Simulation summary

Formula & Case & Functional & Remark & Result \\
\hline
Cu impurity at the bcc-Mo Σ11(113)[1$\bar{1}$0] STGB & ground-state interstitial site, Γ = 1/0.99 atoms/nm² & r2SCAN meta-GGA & this method missed its lab check & segregation energy from a substitutional site in bulk Mo (negative if bound) -0.53 eV \\
Hf at the Mo/α-Al$_2$O$_3$ coincidence phase boundary, (110) plane of Mo against the Al-terminated (0001) plane of α-Al$_2$O$_3$ & one solute per 0.77 nm² of interface, lattice-matched at 11:4 surface cells with a 7.1° twist, mismatch strain of 2.4% and -3.9% taken up by Al$_2$O$_3$ & RPBE & not checked against measurements; an idealized interface, with no sites tried inside the Al2O3; the cell's two interfaces act on each other across the thin layer & segregation energy from a substitutional site in bulk Mo (negative if bound) (most stable site) -1.87 eV \\
Cu at the Mo(110)/TaN(0001) coincidence interface with N-terminated WC-type TaN & solute replacing the most open Mo atom, one per 1.05 nm², 15:14 surface-cell coincidence, 0.4° rotation, strain on TaN 1.4% and -0.7% & r2SCAN meta-GGA & not checked against measurements; an idealized interface, with no sites tried inside the TaN & segregation energy from a substitutional site in bulk Mo (negative if bound) -0.20 eV \\